Simulation summary

La4Al2O [I4/mmm] / vdW-DF-cx / density of states within about 0.4 eV of the Fermi energy: 0.997 states/eV per atom
U3Pd3Sb4 [I-43d] / mTASK (remark: doubtful: the moment doesn't fit the electron count, so bands are partly filled on this k-mesh) / largest on-site spin moment: 2.250 μ_B